r2SCANh gives NiCr$_2$O$_4$ [Fd$\bar{3}$m, cubic] (remark: in its own antiferromagnetic order) a magnetic moment of 0.00 μB per atom. When NiCr2O4 (Fd-3m) is measured, the saturation moment per atom is 0.043 μB (spinel). PBEsol predicts that La$_4$Ni$_3$O$_{10}$ [Cmce, orthorhombic] (remark: in its own antiferromagnetic order) has a magnetic moment of 0.00 μB per atom. r2SCAN+D3 gives cubic spinel CdCr$_2$O$_4$ (remark: in its own antiferromagnetic order) a magnetic moment of 0.00 μB per atom. r2SCAN0 predicts that CdI2-type VCl2 [P-3m1] (remark: in its own antiferromagnetic order) has a magnetic moment of 0.00 μB per atom. HSEsol predicts that tetragonal Mo$_5$Si$_3$ has a magnetic moment of 0.00 μB per atom. LAK predicts that tetragonal Nb$_5$Ge$_3$ has a magnetic moment of 0.00 μB per atom. revPBE+D3 predicts that B2 YRh [Pm-3m] has a magnetic moment of 0.00 μB per atom. LAK predicts that YBCO (Ba2YCu3O7) (remark: in its own antiferromagnetic order) has a magnetic moment of 0.00 μB per atom.